Formula  Symmetry  System  Theory  Remark  Result
zinc blende cadmium(II) sulfide  F-43m  substitutional C impurity at the S site (CS)  r²SCAN with HSE06 band edges  a further charge may be stable  maximum stable charge state 0.00 e
zinc-blende ZnSe  F-43m  As on Zn's site  hybrid DFT (HSE06)  a charge may not be stable  maximum stable charge state 2 e
ordered In<sub>0.75</sub>Al<sub>0.25</sub>As  P-43m  Ru at an interstitial site (Ru<sub>i</sub>), ordered alloy  DD-RSH-CAM  a lower state may be missing; a charge may not be stable; this method missed its lab check  maximum stable charge state 2 e
rutile magnesium difluoride  P4<sub>2</sub>/mnm  substitutional Si impurity at the Mg site (SiMg)  r²SCAN with HSE06 band edges  a further charge may be stable  maximum stable charge state 2 e; minimum stable charge state 0.00 e
cristobalite-like GeSe2  I-42d  Cl on Se's site  hybrid DFT (HSE06)  a further charge may be stable; this method missed its lab check  maximum stable charge state 1 e; minimum stable charge state -1 e
HfO<sub>2</sub> (hafnium dioxide)  Pca2<sub>1</sub>  Pd at an interstitial site (Pd<sub>i</sub>)  hybrid DFT (HSE06)  a further charge may be stable; a lower state may be missing; this method missed its lab check  maximum stable charge state 4 e; minimum stable charge state -4 e
ordered Hf<sub>0.5</sub>Zr<sub>0.5</sub>O<sub>2</sub>  P-1  substitutional Sb impurity at the Zr site (SbZr), ordered alloy  r²SCAN with HSE06 band edges  this method missed its lab check  maximum stable charge state 1 e; minimum stable charge state -1 e
normal spinel magnesium aluminum oxide  -  substitutional Li impurity at the Mg site (LiMg)  hybrid DFT (HSE06)  a lower state may be missing; a charge may not be stable; the carriers may be the host's own; a further charge may be stable; not checked against measurements  maximum stable charge state 1 e
α-quartz GeO2  P3121  interstitial Ru  r²SCAN with HSE06 band edges  a lower state may be missing; a further charge may be stable; a charge may not be stable; the carriers may be the host's own  maximum stable charge state 5 e
rutile stannic oxide  P4<sub>2</sub>/mnm  Ta at an interstitial site (Ta<sub>i</sub>)  hybrid DFT (HSE06)  a lower state may be missing; a further charge may be stable; this method missed its lab check  maximum stable charge state 5 e; minimum stable charge state 0.00 e
α-gallium(III) nitride  -  K at an interstitial site (K<sub>i</sub>)  r²SCAN with HSE06 band edges  a lower state may be missing  maximum stable charge state 1 e; minimum stable charge state 0.00 e
tetragonal perovskite barium titanium oxide  -  substitutional Na impurity at the Ba site (NaBa)  r²SCAN with HSE06 band edges  the perfect host is probably unstable at 0 K; this method missed its lab check  maximum stable charge state 1 e; minimum stable charge state -1 e
wurtzite AlN  P63mc  Ni on Al's site  DD-RSH-CAM  this method missed its lab check  maximum stable charge state 1 e; minimum stable charge state -1 e
zinc-blende GeSi  F-43m  interstitial H  r²SCAN with HSE06 band edges  -  maximum stable charge state 1 e; minimum stable charge state -1 e
BN  F-43m  interstitial Na  hybrid DFT (HSE06)  the carriers may be the host's own; a lower state may be missing; a further charge may be stable; this method missed its lab check  maximum stable charge state 1 e; minimum stable charge state 0.00 e
B-niobia  C2/c  substitutional Si impurity at the O site (SiO), 8f site, 2-fold Nb coordination, ⟨d⟩ = 1.94 Å  r²SCAN with HSE06 band edges  a lower state may be missing; a charge may not be stable; a further charge may be stable  maximum stable charge state 6 e
3C-carborundum  F-43m  Mg at an interstitial site (Mg<sub>i</sub>)  r²SCAN with HSE06 band edges  a further charge may be stable; a lower state may be missing  maximum stable charge state 2 e; minimum stable charge state 0.00 e
α-stannous oxide  -  substitutional Y impurity at the Sn site (YSn)  DD-RSH-CAM  a further charge may be stable; this method missed its lab check  maximum stable charge state 1 e; minimum stable charge state 0.00 e
β-trisilicon tetranitride  P6<sub>3</sub>/m  Na at an interstitial site (Na<sub>i</sub>)  DD-RSH-CAM  a lower state may be missing; a further charge may be stable; this method missed its lab check  maximum stable charge state 1 e; minimum stable charge state 0.00 e
cubic gallium(III) antimonide  -  Mg at an interstitial site (Mg<sub>i</sub>)  r²SCAN+rVV10 with HSE06 band edges  a lower state may be missing; a further charge may be stable  maximum stable charge state 2 e; minimum stable charge state 0.00 e
monoclinic As2Se3  P21/c  Y on As's site, on the 4e site with 3 Se neighbours at a mean 2.42 Å  r²SCAN+rVV10 with HSE06 band edges  a further charge may be stable  maximum stable charge state 2 e; minimum stable charge state 0.00 e
corundum-type gallia  -  substitutional Nb impurity at the Ga site (NbGa)  hybrid DFT (HSE06)  a further charge may be stable  maximum stable charge state 2 e; minimum stable charge state 0.00 e
wurtzite cadmium(II) selenide  P6<sub>3</sub>mc  substitutional Ru impurity at the Cd site (RuCd)  hybrid DFT (HSE06)  -  maximum stable charge state 2 e; minimum stable charge state 0.00 e
zinc blende indium(III) phosphide  -  substitutional Na impurity at the In site (NaIn)  r²SCAN+rVV10 with HSE06 band edges  a further charge may be stable  maximum stable charge state 0.00 e; minimum stable charge state -2 e